Computed values

1. Sc8RuAg2 [C2/m, No. 12]: r2SCAN second-order elastic constant C44 41.8 GPa, second-order elastic constant C55 27.2 GPa, second-order elastic constant C66 43.5 GPa, second-order elastic constant C15 -1.0 GPa, second-order elastic constant C25 2.7 GPa, second-order elastic constant C35 -1.0 GPa